Computed values

We ran r2SCAN on HSE06 geometries on interstitial Ta in zinc-blende GaAs in F-43m (charge +2, spin 3/2, about Td symmetry) and found that its net spin on all the As atoms is 0.83 electrons, its net spin on all the Ga atoms is 0.39 electrons and its net spin on all the Ta atoms is 1.78 electrons.